Q: What does binary-encounter-Bethe (BEB) theory on G0W0 levels//ωB97X-D3(BJ) give for gaseous V(NCO)4 (name: tetrakis(isocyanato)vanadium) (remark: not checked against measurements)?
A: The total electron ionization (EI) cross-section maximum is 21.5 Å² and the incident electron energy at maximum ionization cross section is 92 eV.

Q: What does r²SCAN+rVV10 give for (2×1)-reconstructed Si(100) with one Br on every dimer atom after Br→F exchange of 1.7 per nm² (1.18 nm² cell) (remark: this method missed its lab check on level shifts)?
A: The VBM of the upper half of the slab vs. vacuum is -6.09 eV and the conduction band edge of the slab's upper half on the absolute (vacuum) scale is -4.82 eV.

Task: estimate the HSE06 ΔSCF on r²SCAN+rVV10 geometries result for a C atom (bonded to 2 H, N and C; one of 6 alike) of intact adsorbed Al(NEt2)3 on α-cristobalite SiO2(101) with 4.9 single silanols per nm² (coverage 0.61 per nm²) (remark: its lab check passed, but had no case like this; at best metastable, as a reacted form is lower).
Answer: BE(C 1s) relative to E_vac of the surface prior to adsorption (single-line experimental calibration) 290.79 eV

Q: What does r²SCAN-D4//ωB97X-D3(BJ) give for the gas-phase ion-pair formation e⁻ + Ni(OH)(hfac) → Ni(OH)⁺ + hfac⁻ + e⁻ (hfac: hexafluoroacetylacetonato) (remark: not checked against measurements)?
A: The thermochemical reaction threshold ΔE(0 K) is 8.90 eV.

Task: estimate the r²SCAN-D4/SMD//B3LYP-D4 result for the oxidation of SiF3–Ge(GeH3)3 (SiGe model cluster) at the Si–Ge bond by CH3COOOH(aq) (3 further explicit waters, etchant at 1 mol/L, multistep oxidation) (remark: this method missed its lab check).
Answer: ΔG of the product complex vs. separated reactants (25 °C) -431.4 kJ/mol

Task: estimate the rev-vdW-DF2 result for Mo in place of one Co atom 1.9 Å below the Co/Si-terminated CoSi2(110) surface (Mo relaxes off the site) (remark: this method missed its lab check on pure metals; metastable, as the impurity lies lower away from the site; reference state: metastable, as the impurity lies lower away from the site).
Answer: segregation energy relative to the equivalent site 3.8 Å below the surface (negative if this site is favored) -0.39 eV

Task: estimate the HSE06 on r²SCAN geometries result for an O atom (bonded to 2 In, 1 Ga and 1 Zn; to 2 In, 1 Ga and 2 Zn without the defect; 2.90 Å from the defect) at an O vacancy (charge 0; the missing O was bonded to 3 In and 1 Zn; nearest metals Zn at 1.9 Å, In at 1.9 Å, In at 2.1 Å, In at 2.3 Å and Ga at 3.3 Å) in In-Ga-Zn oxide (amorphous, 2:1:3 metal atomic ratio) (remark: such values missed their lab check; a learned potential made the glass).
Answer: C_Q (e²qQ/h) of ¹⁷O -2.29 MHz

Q: What does DFT (r2SCAN) give for the C–H complex (C_O–H_i) in cubic In2O3 (net spin 1 μB at charge +2 and 0 μB at charge +1) (remark: it has rearranged away from the named sites; one charge is never the lowest (negative U); such values missed their lab check)?
A: The reorganization energy in charge state +2, from the optimized geometry of charge state +1 is 0.89 eV, the electron–phonon coupling strength (Huang–Rhys factor) in charge state +2, from the geometry of charge state +1 is 27, the effective phonon energy ħΩ in charge state +2, along the +2/+1 configuration coordinate is 28 meV and the effective phonon energy ħΩ in charge state +1, along the +2/+1 configuration coordinate is 29 meV.

Task: estimate the r²SCAN+rVV10//rev-vdW-DF2 result for the dissociation of adsorbed NH3 into adsorbed NH2 and H on Rh(211) with 1.7 preadsorbed Cp ligands per nm² (1.78 nm² cell) (remark: the same calculation in rev-vdW-DF2 missed its lab check on clean surfaces' barriers; the search may have missed a lower arrangement of the layer; the slab's lower magnetic state isn't used; the clean surface's cell may differ in width).
Answer: transition-state destabilization relative to the clean surface, both energies referenced to the gas (positive = less stable) 0.16 eV

Q: What does rev-vdW-DF2 give for an ordered monolayer of the phosphonic acid C6H7O3P (R-PO(OH)2 → RPO3H* + H*, R = phenyl, H* on a surface anion) on bare rutile GeO2(110) (2.8 molecules per nm², 1 per cell) (remark: not checked against measurements; sensitive to the slab's thickness)?
A: The reaction energy per molecule relative to the uncoated surface and gas-phase molecules (negative = favorable) is -3.25 eV and the ΔE_rxn per unit area (vs uncoated surface + gas, negative if exothermic) is -9.1 eV/nm².

Task: estimate the DFT (r2SCAN) result for interstitial C at the coincidence interface of tetragonal MoSi2(110) with O-terminated α-quartz SiO2(0001) (most stable site, one solute atom per 1.59 nm², matched at 9:7 surface cells, rotated by 19°, SiO2 strained by 4.4% and 4%) (remark: an idealized interface, with no sites tried inside the SiO2; the partner has distorted).
Answer: minimum C-Si distance from the solute 1.80 angstrom, minimum C-Mo distance from the solute 1.96 angstrom, Bader charge of the carbon solute -1.88 e and site volume of the C solute from Voronoi tessellation 11.9 Å3

Q: What does LDA on r²SCAN+rVV10 geometries give for an isolated slab with 6 metal-atom layers built from bulk non-polar Pbcn Hf0.5Zr0.5O2 in the (100) orientation (indexed on a 4.9 × 5.7 × 5.2 Å cell, Hf and Zr in alternate planes, with 1 × (O replaced by NH) on each face per 30 Å² cell) (remark: not checked against measurements; it may have no barrier to the lower form; sensitive to the arrangement of H; only metastable)?
A: The magnitude of the vacuum-level step across the film is 0.00 eV.

Task: estimate the RPBE-D3(0) on r²SCAN+rVV10 geometries result for one Cl atom on free-standing graphene with a divacancy whose 4 rim atoms are replaced by N (remark: r2SCAN+rVV10 missed the one such barrier measured; partly strain, at r2SCAN+rVV10's lattice constant).
Answer: E(TS) − E(sheet) − E(free atom) for passage through the sheet 2.34 eV, energy at the penetration saddle point, ½ Cl2 reference 3.64 eV and ΔETS (permeation, pristine-sheet adatom reference) 3.33 eV

Q: What does DFT (r2SCAN) give for the B–O complex (B_Si–O_N) in beta-Si3N4 (on the N site with 3 Si neighbours at a mean 1.73 Å, net spin 0 μB at charge 0 and 1 μB at charge -1) (remark: one charge is never the lowest (negative U); such values missed their lab check)?
A: The reorganization energy in charge state 0, from the optimized geometry of charge state -1 is 1.44 eV, the electron–phonon coupling strength (Huang–Rhys factor) in charge state 0, from the geometry of charge state -1 is 19, the effective phonon energy ħΩ in charge state 0, along the 0/-1 configuration coordinate is 72 meV, the effective phonon energy ħΩ in charge state -1, along the 0/-1 configuration coordinate is 63 meV and the spectral width of the emission at T = 0 K (h⁺ capture, initial q = -1) is 0.86 eV.

Task: estimate the LC-ωPBE-D3(BJ)/SMD//B3LYP-D4 result for neutral In–P bond hydrolysis in In(OH)2(H2O)–PH2 (InP cluster model) in water (6 further explicit waters, in pure water, hydrolysis) (remark: this method missed its lab check; the metal has fewer neighbors than in many solids, so may react far more easily than its film; the metal may hold too few waters; ωB97M-V's barriers on metals are below measured ones).
Answer: largest free energy barrier at 25 °C measured from the reactants or any preceding minimum 73.0 kJ/mol and log10 of the Eyring rate constant per bond (s⁻¹) in pure water at 25 °C 0.0

Task: estimate the transition-state theory on rev-vdW-DF2//r²SCAN+rVV10 result for the reaction O-H* + SnMe(NMe2)3 → O-SnMe(NMe2)2* + HNMe2 (first ligand exchange) on hydroxylated α-Al2O3(0001), with 15.3 bridging OH per nm² (1.37 nm² cell) (remark: r2SCAN+rVV10 missed its lab check on barriers).
Answer: base-10 log of the elementary-step rate constant, in s⁻¹, from the adsorbed initial state at 100 °C 4.8, base-10 log of the elementary-step rate constant, in s⁻¹, from the adsorbed initial state at 200 °C 6.5, base-10 log of the elementary-step rate constant, in s⁻¹, from the adsorbed initial state at 300 °C 7.7 and base-10 log of the elementary-step rate constant, in s⁻¹, from the adsorbed initial state at 400 °C 8.4

Task: estimate the binary-encounter-Bethe (BEB) theory on G0W0 levels//ωB97X-D3(BJ) result for gaseous Ir(CO)3 (name: tricarbonyliridium) (remark: not checked against measurements).
Answer: total electron-impact ionization cross section at 50 eV 14.4 Å², total electron-impact ionization cross section at 70 eV 15.6 Å², total electron-impact ionization cross section at 100 eV 15.5 Å², total electron-impact ionization cross section at 200 eV 12.9 Å², total electron-impact ionization cross section at 500 eV 7.93 Å² and total electron-impact ionization cross section at 1000 eV 4.89 Å²

Task: estimate the DFT (r2SCAN) result for an O atom (bonded to 1 In and 2 Ga; to 1 In, 2 Ga and 1 Zn without the defect; 2.57 Å from the defect) at an O vacancy (charge 0; the missing O was bonded to 2 Ga and 2 Zn; nearest metals Zn at 1.5 Å, Ga at 1.5 Å, Zn at 2.3 Å, Ga at 2.3 Å and Ga at 3.5 Å) in amorphous In-Ga-Zn oxide (In:Ga:Zn = 1:3:2) (remark: such values missed their lab check; a learned potential made the glass; the sign means little, as η is near 1).
Answer: C_Q (e²qQ/h) of ¹⁷O 4.40 MHz and EFG asymmetry parameter η 0.96

Task: estimate the hybrid DFT (HSE06) result for an Al vacancy near the Si3N4/Al0.25Ga0.75N interface, polar faces of Al0.25Ga0.75N (5.8 Å into the Al0.25Ga0.75N from interface 1, the metal face, (0001), of Al0.25Ga0.75N against Si3N4, at a site bonded to 4 N) (remark: one site in one model; a broken-symmetry spin state; this method missed its lab check).
Answer: A_iso(14N) of the atom with the highest spin population, q = +1 15.1 MHz

Q: What does DFT (PBEsol) give for Sr/Ta co-substituted Pca2₁ Hf0.5Zr0.5O2 (Sr on 3.12% of cation sites, Ta on 6.25% of cation sites) (stress-free, one quasi-random Zr15Hf14Ta2SrO64 cell) (remark: not checked against measurements)?
A: The orientationally averaged ε∞ is 5.36.

Task: estimate the rev-vdW-DF2 result for CH3CH2OH adsorbed on Mo(110) precovered with 10.7 CO per nm² (1.12 nm² cell) (remark: this method missed its lab check on clean surfaces).
Answer: energy of adsorption (negative = exothermic) -0.50 eV and change in adsorbate binding energy from the clean surface (positive = weakened, negative = strengthened) 0.43 eV

Task: estimate the LAK on r²SCAN geometries result for an O atom (bonded to 1 In and 2 Zn; 2.79 Å from the defect) at interstitial H (charge -1; as H on metal; nearest metals Ga at 1.6 Å, In at 2.2 Å, Zn at 2.6 Å, Zn at 2.7 Å and Ga at 3.6 Å) in In-Ga-Zn oxide (amorphous, 1:1:2 metal atomic ratio) (remark: such values missed their lab check; a learned potential made the glass; usually not the lowest form at this charge; includes a lasting rearrangement of the glass).
Answer: C_Q (e²qQ/h) of ¹⁷O 4.24 MHz

Q: What does B3LYP-D4/C-PCM with 12 explicit outer waters give for aqueous [Rh(C2H3O2)(H2O)5]²⁺ (octahedral, singlet, ligand bound by 1 carboxyl O; ligand, in any protonation state: acetate)?
A: The average Rh–O(carboxyl) bond length is 2.013 angstrom, the mean Rh–O(water) bond distance is 2.056 angstrom, the count of donated hydrogen bonds to outer-sphere water is 9 and the number of hydrogen bonds donated to the solute by outer-shell water molecules is 3.

Q: What does HSE06 ΔSCF on r²SCAN+rVV10 geometries give for a C atom (bonded to 3 H and N; one of 2 alike) of intact adsorbed (3-dimethylaminopropyl)dimethylindium on a-InGaZnO4 (6.9 OH/nm²) (coverage 0.86 per nm²) (remark: not checked against measurements; one small patch, and a learned potential made the glass; the surface is metastable, as it has a lower form; partly dissociated, with a bond stretched by over 18%; a bond of the surface opens)?
A: The core-level C 1s binding-energy shift (relative to C bonded to 3 H and N in gaseous InMe2(dmp)) is -1.17 eV.

Q: What does rev-vdW-DF2 give for an ordered monolayer of the sulfonic acid C6H6O3S (R-SO3H → RSO3* + H*, R = phenyl, H* on a surface anion) on bare GaN(10-10) (remark: not checked against measurements; a small difference, which magnifies errors)?
A: The differential reaction energy per molecule from 2.43 to 3.04 molecules/nm² (negative = favorable) is -4.0 eV and the differential reaction energy per molecule from 3.04 to 4.06 molecules/nm² (negative = favorable) is -2.7 eV.

Task: estimate the r²SCAN on HSE06 geometries result for Y on Al's site next to Zn on Al's site in wurtzite AlN (P63mc) (charge +1, spin 1, about C1 symmetry).
Answer: total aluminum spin population 0.00 electrons, total nitrogen spin population 1.87 electrons, total yttrium spin population 0.04 electrons and total zinc spin population 0.09 electrons

Q: What does DFT (r2SCAN) give for an O atom (bonded to 1 Ga and 2 Zn; 2.86 Å from the defect) at interstitial H (charge -1; as H on metal; nearest metals Ga at 1.6 Å, Zn at 1.7 Å, Zn at 2.7 Å, Ga at 2.7 Å and Ga at 3.2 Å) in amorphous oxide of Ga and Zn in the atomic ratio 1:1 (remark: such values missed their lab check; a learned potential made the glass; usually not the lowest form at this charge; includes a lasting rearrangement of the glass)?
A: The C_Q (e²qQ/h) of ¹⁷O is 4.80 MHz and the EFG asymmetry parameter η is 0.55.

Q: What does DFT (r2SCAN) give for an O atom (bonded to 1 In and 2 Ga; 3.77 Å from the defect) at an O vacancy (charge +2; the missing O was bonded to 1 In and 2 Ga; nearest metals Ga at 2.0 Å, In at 2.4 Å, Ga at 3.0 Å, Ga at 3.1 Å and Ga at 3.2 Å) in In-Ga-Zn oxide (amorphous, 1:2:1 metal atomic ratio) (remark: not checked against measurements; a learned potential made the glass; without the cell's charged background, about 0.2 eV higher per unit of positive charge; with the core hole its sign may differ)?
A: The O 1s binding energy shift in the initial-state approximation, relative to the O mean in the pristine film is -0.32 eV and the O 1s BE shift (initial state only, same atom, defective minus pristine) is -0.16 eV.

Task: estimate the optB88-vdW//rev-vdW-DF2 result for the reaction MoH2Cp2* → MoHCp2* + H* on Si-terminated tetragonal MoSi2(112) precovered with 3.0 (Cp) per nm² (1.65 nm² cell) (remark: the same calculation in rev-vdW-DF2 missed its lab check on clean surfaces' barriers; the search may have missed a lower arrangement of the layer).
Answer: ETS − EIS, with the adsorbed reactant as initial state 0.70 eV

Task: estimate the r²SCAN+rVV10 result for a surface Zn atom (bonded to 3 O, and to Cl of the adsorbate; level with the adsorbate-free surface's top heavy atom) beside reacted SiMe3Cl (split into C3H9Si (on O) and Cl (on Zn)) on clean (10-10) surface of wurtzite ZnO (coverage 0.75 per nm²) (remark: other products may be lower).
Answer: shortest Zn–O bond length 1.89 angstrom, d_max(Zn–O) 1.99 angstrom and zinc–chlorine bond distance to the adsorbate 2.40 angstrom

Q: What does HSE06 on r²SCAN+rVV10 geometries give for polar orthorhombic (Pca21) HfO2 with N on 3.12% of the anion sites and compensating vacancies on 1.56% of the O sites (clamped to the polar phase's (111) plane at +2% biaxial strain, in its own lowest orientation, Hf32O61N2 cell) (remark: not checked against measurements)?
A: The offset of the highest occupied level from that of the polar Pca2_1 film, aligned at the anions is 0.00 eV and the CBM relative to the polar Pca21 film's CBM, anion-aligned is 0.00 eV.

Task: estimate the r²SCAN+rVV10 result for a Cl atom (in Cl3Si; bonded to Si, and to Hf of the surface; Cl-Si 2.22 Å, Cl-surface Hf 2.67 Å) of the adsorbed product of the step SiCl3* → SiCl2* + Cl* (earlier: Si2Cl6 dissociates at its bond to SiCl3; SiCl3 = trichlorosilyl) on bare m-HfO2(-111) surface (coverage 0.76 per nm²) (remark: the product may have lower forms).
Answer: vertical offset Δz from the highest non-H atom of the pre-adsorption surface 1.3 angstrom